Calculated properties

| Compound | System | Theory | Shortest nonbonded O···S distance between adsorbate O and surface S [Å] | Largest change in nitrogen-oxygen bond length on adsorption [Å] | Largest change in d(N–N) from the free to the adsorbed molecule [Å] |
|---|---|---|---|---|---|
| N₂O adsorbate on a substrate-free MoS₂ monolayer | coverage 0.72 × 10¹⁴ cm⁻², molecular state | r²SCAN+rVV10 | 3.39 | 0.001 | 0.000 |